We ran r2SCAN+rVV10 on rescaled rev-vdW-DF2 geometries on a substitutional germanium impurity on a host site 2.3 Å below the stepped (321) face of molybdenum (remark: the same calculation in rev-vdW-DF2 missed its lab check on pure metals) and found that its substitution energy (Ge taken from solid Ge, Mo returned to solid Mo) is 0.18 eV and its segregation energy (from the like site 4.0 Å deep, negative if this site is favored) is 0.11 eV.